[r2SCAN+rVV10] IrAlCl6 in C2: volume per atom = 22.0 A^3/atom
[r2SCAN+rVV10] C13H18N2O4S in P-1: volume per atom = 8.8 A^3/atom
[r2SCAN] MgCa8Sr4 in C2/m: volume per atom = 45.3 A^3/atom
[r2SCAN+rVV10] Rb5RuO4 in P4/nmm: volume per atom = 33.8 A^3/atom
[r2SCAN] ZnCu3Sr2Sb4 in P-4m2: volume per atom = 23.1 A^3/atom
[r2SCAN] CdRh2Ti in P4/mmm: volume per atom = 15.4 A^3/atom
[r2SCAN] Ir2Li6O7 in P-1: volume per atom = 9.3 A^3/atom
[r2SCAN] AlAuV in P4/nmm: volume per atom = 15.3 A^3/atom
[r2SCAN+rVV10] ordered Ba0.5Sr0.5AgBi in P-3m1: volume per atom = 31.0 A^3/atom
[r2SCAN] Al2GaPd4Y in R-3m: volume per atom = 16.8 A^3/atom
[r2SCAN+rVV10] NpCa2RbBr8 in P2/m: volume per atom = 35.4 A^3/atom
[r2SCAN] Ru4V3Si in R-3m: volume per atom = 13.1 A^3/atom
[r2SCAN] WGe2 in I4/mmm: volume per atom = 15.1 A^3/atom
[r2SCAN] Pd5AgGe in P4/mmm: volume per atom = 15.9 A^3/atom
[r2SCAN+U] quadruple perovskite Mn4Cu3YbO12: volume per atom = 9.5 A^3/atom
[r2SCAN+rVV10] UKCs2Se4 in P2/m: volume per atom = 35.3 A^3/atom